Simulation summary

According to PBEsol, the (1 0 0) surface of Mn₂CrGeN [I4/mcm, #140] (10.3 Å film) (remark: doubtful) has an average nearest-neighbor distance of 1.981 Å, an extent of the slab's atomic coordinates along the surface normal of 9.503 Å and a shortest interatomic contact of 1.808 Å.

At the PBEsol level, the (100) surface of Pd3In2As [Cmc21] (17.4 Å film) (remark: doubtful: the cells may differ in a second way, such as a distortion that only some of them made, so their differences needn't come from the stated change) shows an extent of the slab's atomic coordinates along the surface normal of 15.45 Å.

At the PBEsol level, the (112̄0) surface of AuCrTe₂ [R3̄m, #166] (7.9 Å film) shows a γ_surf of 0.44 J/m².

At the PBEsol level, a neutral N interstitial in Ta2PtAl3 [R-3m] (24-atom cell, from the pure elements) shows a formation energy E_f of 0.31 eV.

At the r2SCAN+rVV10 level, substitutional Mo (Mo_Si) (site 3 of 3) in open-framework Si (Si24) (1 in 36) shows a net magnetic moment of the simulation cell (spin only) of 2 μ_B and a largest local spin magnetic moment μ_spin of 1.401 μ_B.

According to HSE06, the (0 0 1) surface of Ta₂WGe₆ [C222, #21] (20.1 Å film) has a calculated energy gap of 0.00 eV.

At the PBEsol level, a substitutional Sn impurity at the Ga site (Sn_Ga) in GaBPAs [R3m, #160] (under -1.2% of biaxial strain in the (0001) plane (on the ordered crystal's own axes), 1 in 7) shows a cell length a of 3.560 Å, a cell length c of 18.25 Å, a mean dopant–neighbour distance over the 4 closest atoms of 2.466 Å and a lattice volume change on a per-atom basis of 1.518 %.

At the PET-OMat-S (machine-learned potential) level, a neutral Al-on-Cu antisite (Al_Cu) in CrCuAl [P4/nmm, #129] (24-atom cell, from the pure elements) shows a formation energy E_f of 0.25 eV.

At the PBEsol level, Rb₂PoBr₆ [Fm3̄m, #225] shows a volume of 35.2 Å³ per atom.

According to PBEsol+DMFT, FeAlF₆ [R3̄, #148] has a maximum long-time d-shell magnetic moment in the paramagnetic phase of 4.812 μ_B and a largest instantaneous d-shell moment m_inst of 4.829 μ_B.

According to r2SCAN+D3(BJ), the (112̄0) surface of HfWN [P3m1, #156] (7.8 Å film) has an average DOS within approximately ±0.2 eV of the Fermi level of 0.545 states/eV per atom.

At the PBEsol+DMFT level, a substitutional Zn impurity at the Cu site (Zn_Cu) (6-fold site) in LaCu₇O₁₂ [Im3̄, #204] (1 in 14) shows a maximum long-time d-shell magnetic moment in the paramagnetic phase of 0.164 μ_B and a largest instantaneous d-shell moment m_inst of 0.981 μ_B.